Computed values

* SnAsSe3, two-dimensional (2D) nanosheet, double layer, interlayer rotation 180°, Se over a subsurface Se site: HSE06+D3(BJ) N(E) within ~0.2 eV of EF 0.426 states/eV per atom
* Mn2SSe2, two-dimensional (2D) nanosheet, parallel-stacked bilayer, Se on top of Se: r2SCAN meta-GGA N(E) within ~0.2 eV of EF 0.265 states/eV per atom, spin polarization near the Fermi level 99.99 %, largest atomic spin magnetic moment 4.018 μ_B